{"compound": "an isolated pair of neutral O and Mo atoms", "system": "lowest electronic state found, relative to the separate atoms", "method": "scalar-relativistic r2SCAN", "remark": "not checked against measurements", "interaction energy (0.45 Å apart) [eV]": 922.9, "interaction energy (0.5 Å apart) [eV]": 686.0, "interaction energy (0.6 Å apart) [eV]": 386.2, "interaction energy (0.7 Å apart) [eV]": 213.7, "interaction energy (0.8 Å apart) [eV]": 117.4, "interaction energy (0.9 Å apart) [eV]": 64.27}
{"compound": "WSi2", "space_group": "#139", "system": "freestanding 1.78 nm (101) film, slab of 18 atomic planes cleaved to leave Si 0.99 Å above the underlying W plane on each face, conduction along [1-1-1] at 300 K", "method": "PBEsol + non-self-consistent spin-orbit coupling on rescaled r2SCAN geometries", "remark": "not checked against measurements", "ballistic conductance per width [G₀/nm]": 7.48, "ballistic conductance per cross-sectional area [×10¹⁵ S/m²]": 0.325, "ratio to the bulk's ballistic conductance per area": 1.99, "ratio to the bulk's conductivity (at the same constant relaxation time)": 0.856}
{"compound": "polar o-HfO2 (110) (bulk Pmn2_1, free-standing slab, 5 cation layers)", "system": "hkl for a 3.4 × 5.1 × 3.8 Å cell, ε_biax = +3%, bare", "method": "r2SCAN+rVV10", "remark": "not checked against measurements", "effective coordination number in cation layer 1 (counted from the surface, mean of both faces)": 5.2, "effective coordination number in cation layer 2 (counted from the surface, mean of both faces)": 6.7, "effective coordination number in cation layer 3 (counted from the surface, mean of both faces)": 6.7}
{"compound": "rubidium–hafnium neutral-atom pair in isolation", "system": "head-on approach along the lowest potential curve found, at the stated c.m. energy", "method": "scalar-relativistic LDA", "remark": "not checked against measurements; lacks spin-orbit coupling, which matters here", "distance of closest approach (at 1 eV) [Å]": 2.300, "distance of closest approach (at 3 eV) [Å]": 2.063, "distance of closest approach (at 10 eV) [Å]": 1.769, "distance of closest approach (at 30 eV) [Å]": 1.489, "distance of closest approach (at 100 eV) [Å]": 1.183}